Computed values

formula	symmetry	system	theory	remark	result
In-Ga-Zn oxide (amorphous, 2:2:1 metal atomic ratio)	-	O atom (bonded to 1 In and 2 Ga; 2.70 Å from the defect) at interstitial H (charge -1; as H on metal; nearest metals In at 1.7 Å, Ga at 2.5 Å, Ga at 2.6 Å, Zn at 3.2 Å and Ga at 3.3 Å)	r2SCAN meta-GGA	not checked against measurements; a learned potential made the glass; usually not the lowest form at this charge; includes a lasting rearrangement of the glass; without the cell's charged background, about 0.2 eV higher per unit of positive charge; with the core hole its sign may differ	O 1s binding energy shift in the initial-state approximation, relative to the O mean in the pristine film -0.04 eV; O 1s binding energy shift in the initial-state approximation, relative to the same atom without the defect -0.06 eV
zircon-type hafnium(IV) silicate	-	As substitutional on O	G0W0 from r2SCAN + r2SCAN relaxation energies	a charge may not be stable; the host's gap may be too narrow; not converged with the cell's size; not checked against measurements	(+/2+) thermodynamic transition level above the valence band edge 3.06 eV
H3PO4 attack on a Si(CH3)(OH)2-NHSiH3 cluster representing SiCN with Si–N bond rupture in aqueous medium	-	3 added explicit waters, c(etchant) = 1 mol/L, along the associative path	r2SCAN-D4/SMD//B3LYP-D4	this method missed its lab check; ωB97M-V's Si-N barriers are far below those from measured etch rates	free energy of activation ΔG_act (25 °C, max. rise from reactants or any prior minimum) 38.6 kJ mol⁻¹; log10 of the Eyring rate constant per bond (s⁻¹) at 25 °C and 1 M etchant 6.0
Ru in place of one Si atom in the top plane of the Si-terminated hexagonal MoSi2(10-11) surface	-	-	RPBE on rescaled rev-vdW-DF2 geometries	the same calculation in rev-vdW-DF2 missed its lab check on pure metals; metastable, as a structure with a displaced host atom lies lower	Ru_Si defect formation energy with chemical potentials from solid Ru and solid Si 1.53 eV; segregation energy relative to the equivalent site 4.5 Å below the surface (negative if this site is favored) -0.52 eV
cubic diamond (carbon)	-	He hopping between interstitial positions, path: the lowest for long-range travel, charge 0	DFT (PBEsol)	the same calculation in r2SCAN missed its lab check	migration volume ΔVm = ∂Em/∂P 1.1 Å3; strain derivative of the migration barrier for biaxial strain in the (001) plane (tensile positive) -52 meV/%; minimum strain derivative of the migration barrier over orientations, uniaxial stress along [110] (tensile strain positive) -106 meV/%; highest change in migration barrier per unit tensile strain over all orientations, uniaxial stress along [110] 55 meV/%
4H-carborundum	-	Cu substitutional on C, 4H, C(k) site, q = +3, off-center Cu, no phonon-carrier scattering, n_def = 1×10²⁰ cm⁻³	HSE06 (partly with r2SCAN force constants) + T-matrix and Boltzmann transport	the same calculation in r2SCAN missed its lab check on dopants that give free carriers; the defect's scattering is probably a little low; from a small supercell, whose images affect the defect strongly	average phonon-defect relaxation rate 1/τ at 2 THz, force-constant change only 0.60 ns⁻¹; average phonon-defect relaxation rate 1/τ at 3 THz, force-constant change only 4.4 ns⁻¹; average phonon-defect relaxation rate 1/τ at 4 THz, force-constant change only 55 ns⁻¹; average phonon-defect relaxation rate 1/τ at 6 THz, force-constant change only 120 ns⁻¹; average phonon-defect relaxation rate 1/τ at 8 THz, force-constant change only 140 ns⁻¹; average phonon-defect relaxation rate 1/τ at 12 THz, force-constant change only 180 ns⁻¹
cubic Li2AuGa	F-43m	-	r2SCAN with spin–orbit coupling + Boltzmann transport	the same calculation in r2SCAN missed its lab check	phonon contribution to the electrical resistivity at 295 K 8.99 micro-ohm cm; phonon contribution to the electrical resistivity at 373 K 11.6 micro-ohm cm; phonon contribution to the electrical resistivity at 673 K 21.5 micro-ohm cm
cubic Li2RhAl	F-43m	grain-boundary-free, perfectly rough surfaces (p = 0), orientationally averaged	RPBE + a Boltzmann size-effect model	not checked against measurements; its bulk resistivity comes from a calculation that missed its lab check	295 K resistivity of a 5 nm-thick film 16.7 micro-ohm cm; 295 K resistivity of a 10 nm-thick film 12.3 micro-ohm cm; 295 K resistivity of a 20 nm-thick film 9.90 micro-ohm cm; 295 K resistivity of a 50 nm-thick film 8.45 micro-ohm cm